formula; space group; method; remark; formation energy [eV/atom]
InNY2; Cmcm; HSE; doubtful: it includes the strain energy of another functional's geometry; -1.14
Ba3CaMg2; P4/mmm; PET-OMat-S (machine-learned potential); -; -0.02
CaH2F4; Fddd; HSE; -; -2.74
CaF6In; Fm-3m; r²SCAN-L; doubtful: it includes the strain energy of another functional's geometry; -2.71